Simulation summary

an optimally tuned hybrid (PBE-based) run on CsTaSe3 [Cmc21] finished: tuned share of exact exchange at short range = 25.5 %, spread of the Wannier function that it's tuned on = 2.98 Å²
DFT-r2SCAN run on YGeTe3 [R-3] finished: density = 5.12 g/cm³, energy above competing phases = -15 meV/atom, cohesive energy = 3.85 eV/atom
DFT-r2SCAN run on Zn2BaB3As2N3 [P321] finished: formation energy = -1.0 eV/atom
DFT-r2SCAN run on SrLi4O [Pmmm] finished: density = 1.78 g/cm³, cohesive energy = 2.74 eV/atom, states at Fermi level = 0.334 per eV per atom
r²SCAN+rVV10 run on BiReO5 [P-1] finished: calculated band gap = 3.0 eV
DFT-r2SCAN run on KAs [P212121], (1 0 1) facet finished: surface energy = 0.2 J/m2
r²SCAN+rVV10 run on Pd4Pt4Bi [I4/mmm] finished: bulk modulus = 208 GPa
DFT-r2SCAN run on Zn9Pd9Si2 [P2/m] finished: volume = 14 Å³/atom
r²SCAN+rVV10 run on Ag2ZnSiS4 [I-42m] finished: net magnetic moment = 0.0 μB/atom
r²SCAN+rVV10 run on TiNiF8 [C2/m] finished: bulk modulus = 40 GPa
DFT-PBEsol run on Pb3Hf6C4 [P63/mmc], (0001) facet finished: surface energy = 0.2 J/m2
r²SCAN+rVV10 run on MgCa4Se5 [I4/m] finished: static permittivity that screens a point charge = 16.5
DFT-r2SCAN run on PtMo [Pmma] finished: net magnetic moment = 0.0 μB/atom
DFT-r2SCAN run on SnOsCo2Sc12Si2 [Immm] finished: formation energy = -0.5 eV/atom
HSEsol run on Pb3AgK5I12 [P1] finished: calculated band gap = 3.5 eV
r²SCAN+rVV10 run on corundum-type In2O3 finished: shear modulus = 69 GPa, Young's modulus = 183 GPa; vs experiment: In2O3 (phase not stated): Young's modulus = 160.03 GPa (film, 298 K, crystallised by plasma bombardment at -800 V bias, on glass, 30 nm indentation depth, nanoindentation)
r²SCAN+rVV10 run on LaB3O6 [R-3c] finished: density = 3.88 g/cm³, energy above competing phases = 128 meV/atom, cohesive energy = 6.94 eV/atom; vs experiment: LaB3O6 (C2/c): density = 4.2 g/cm³ (single crystal, X-ray density, X-ray diffraction)
r²SCAN+rVV10 run on CdPbBr4 [P212121], (1 0 0) facet finished: ionization energy = 7.1 eV
r²SCAN+rVV10 run on Zn3SiP2Br4 [P-4m2] finished: volume = 24 Å³/atom
DFT-r2SCAN run on Li31MnO8SCl15 [Cm] finished: net magnetic moment = 0.0 μB/atom
DFT-HSE06 run on TaHfGdO6 [Pna21] (remark: the magnetic order is undecided) finished: net magnetic moment = 0.0 μB/atom
DFT-r2SCAN run on Fe3Zn [P42/mcm] finished: net magnetic moment = 2.0 μB/atom
DFT-r2SCAN run on Mo2HfMnZn2Ba6O18 [I4/mmm] finished: density = 6.94 g/cm³, energy above competing phases = 25 meV/atom, cohesive energy = 5.66 eV/atom
DFT-r2SCAN run on δ-WN [P-6m2] finished: density = 16.13 g/cm³, energy above competing phases = 326 meV/atom, cohesive energy = 6.53 eV/atom, states at Fermi level = 0.49 per eV per atom; vs experiment: density = 15940 kg/m³, or 15.94 g/cm³ (hexagonal)